Simulation summary

crystal	symmetry	theory	result
x-Ca$_2$SiO$_4$	P2$_1$/c, No. 14	r²SCAN with spin–orbit coupling	VB spin splitting 0.00 meV; valence-band spin-splitting coefficient α 0.00 eV Å; conduction-band spin splitting 0.00 meV; spin-splitting coefficient α$_{CB}$ 0.00 eV Å
Cs3KSe2	P-4m2	r²SCAN with spin–orbit coupling	VB spin splitting 0.00 meV; conduction-band spin splitting 0.00 meV
K$_3$Zn$_2$SnF$_9$	P$\bar{3}$m1, No. 164	r²SCAN with spin–orbit coupling	VB spin splitting 0.00 meV; valence-band spin-splitting coefficient α 0.00 eV Å; conduction-band spin splitting 0.00 meV; spin-splitting coefficient α$_{CB}$ 0.00 eV Å
Nb$_2$Ni$_3$S$_8$	Pbam, No. 55	r²SCAN with spin–orbit coupling	VB spin splitting 0.00 meV; valence-band spin-splitting coefficient α 0.00 eV Å; conduction-band spin splitting 0.00 meV; spin-splitting coefficient α$_{CB}$ 0.00 eV Å
C$_{16}$H$_{15}$ClN$_2$OS	P$\bar{1}$, No. 2	r²SCAN with spin–orbit coupling	VB spin splitting 0.00 meV; valence-band spin-splitting coefficient α 0.00 eV Å; conduction-band spin splitting 0.00 meV; spin-splitting coefficient α$_{CB}$ 0.00 eV Å
C$_{14}$H$_{14}$CdN$_2$O$_5$S$_2$	C2/c, No. 15	r²SCAN with spin–orbit coupling	VB spin splitting 0.00 meV; valence-band spin-splitting coefficient α 0.00 eV Å; conduction-band spin splitting 0.00 meV; spin-splitting coefficient α$_{CB}$ 0.00 eV Å
CdI2-type MgI$_2$	-	r²SCAN with spin–orbit coupling	VB spin splitting 0.00 meV; valence-band spin-splitting coefficient α 0.00 eV Å; conduction-band spin splitting 0.00 meV; spin-splitting coefficient α$_{CB}$ 0.00 eV Å
C$_{18}$H$_{18}$ClN$_3$O$_4$	P1, No. 1	r²SCAN with spin–orbit coupling	VB spin splitting 2 meV; conduction-band spin splitting 0.00 meV
LiBiCdF$_6$	P$\bar{3}$1c, No. 163	r²SCAN with spin–orbit coupling	VB spin splitting 0.00 meV; valence-band spin-splitting coefficient α 0.00 eV Å; conduction-band spin splitting 0.00 meV; spin-splitting coefficient α$_{CB}$ 0.00 eV Å
LaP$_3$O$_9$·3H$_2$O	P$\bar{6}$, No. 174	r²SCAN with spin–orbit coupling	VB spin splitting 0.00 meV; conduction-band spin splitting 8 meV
monoclinic K$_3$NaCr$_2$O$_8$	-	r²SCAN with spin–orbit coupling	VB spin splitting 0.00 meV; valence-band spin-splitting coefficient α 0.00 eV Å; conduction-band spin splitting 0.00 meV; spin-splitting coefficient α$_{CB}$ 0.00 eV Å
C$_8$H$_{10}$K$_2$O$_{10}$	P2$_1$/c, No. 14	r²SCAN with spin–orbit coupling	VB spin splitting 0.00 meV; valence-band spin-splitting coefficient α 0.00 eV Å; conduction-band spin splitting 0.00 meV; spin-splitting coefficient α$_{CB}$ 0.00 eV Å